Computed values

We ran r²SCAN on CrNiPd₁₄ in No. 38 and found that its magnetisation is 0.065 T and its spin polarisation at Fermi level is -73 %.
When VMnRuZn in No. 216 is calculated with r²SCAN, the magnetisation is 0.46 T and the spin polarisation at Fermi level is -55 %.
We ran r²SCAN+U on BiCoRhO₆ in No. 149 and found that its magnetisation is 0.16 T and its spin polarisation at Fermi level is -52 %.
When MnRh₃In₂ in No. 164 is calculated with r²SCAN, the magnetisation is 0.59 T and the spin polarisation at Fermi level is -7 %.